First-principles data

Compound & Symmetry & Method & Remark & Result \\
\hline
Ca5MgSe6 & Cm & DFT-PBEsol & doubtful & hole mass (harmonic mean over directions) 5.900 m_e \\
Li₂MgCdSb₂ & P4̄m2 & DFT (r2SCAN) & - & hole mass (harmonic mean over directions) 0.213 m_e \\
In₂AlGaTeSe₃ & Cm & DFT (r2SCAN) & - & hole mass (harmonic mean over directions) 0.589 m_e; energy of mixing from In2AlGaSe4 and In2AlGaTe4 in the Cm structure 9.583 meV/atom \\
PbSiS₄ & I4̄ & DFT-PBEsol & - & hole mass (harmonic mean over directions) 0.617 m_e; shear modulus (Hill average) 9.36 GPa; Young's modulus (Hill average) 23.35 GPa; elastic constant C11 28.06 GPa; elastic constant C12 0.64 GPa \\
K₂Tl₂SeS₃ & Fmm2 & DFT-PBEsol & - & hole mass (harmonic mean over directions) 0.961 m_e; shear modulus (Hill average) 12.78 GPa; Young's modulus (Hill average) 32.43 GPa; highest zone-centre vibration of the computed cell 285.4 cm⁻¹; energy of mixing from KTlSe2 and KTlS2 in the I4/mcm structure 3.721 meV/atom; Poisson's ratio (Hill average) 0.269 \\
GaPSSe₃ & P1 & r2SCAN-L & - & hole mass (harmonic mean over directions) 0.765 m_e \\
cadmium metastannate & R3c & DFT (r2SCAN) & - & hole mass (harmonic mean over directions) 2.172 m_e; energy relative to the R-3 structure 15.87 meV/atom \\
B₂CSe & I4̄2d & DFT-PBEsol & - & hole mass (harmonic mean over directions) 0.347 m_e; shear modulus (Hill average) 183.8 GPa; Young's modulus (Hill average) 421.9 GPa; elastic constant C11 403.7 GPa; elastic constant C12 73.50 GPa \\